First-principles data

We ran rev-vdW-DF2 on Ru(acac)2(CO)2 adsorbed on Al-terminated RuAl(100) precovered with 14.9 Al per nm² (1.61 nm² cell, acac: acetylacetonate) (remark: the program warned about an electronic state; an adsorbed state may be short-lived; the layer is metastable) and found that its shortest Ru-Al distance (adsorbate Ru, surface Al) is 3.03 Å, its shortest O-Al distance (adsorbate O, surface Al) is 1.82 Å, its shortest C-Al distance (adsorbate C, surface Al) is 2.12 Å, its maximum C–C bond distance in the adsorbate is 1.51 Å, its longest ruthenium-oxygen bond length in the adsorbate is 2.19 Å and its longest carbon-oxygen bond length in the adsorbate is 1.45 Å.